Computed values

[r2SCAN+rVV10] SbSe2 in P-3m1, no. 164: calculated bandgap energy = 0.00 eV
[r²SCAN] Ra2LaSbO6 in Fm-3m, no. 225: calculated bandgap energy = 4.62 eV
[r²SCAN] CrHf2N4 in Pbam, no. 55: calculated bandgap energy = 0.00 eV
[HSE] CaMg3S4 in R-3m, no. 166: calculated bandgap energy = 3.85 eV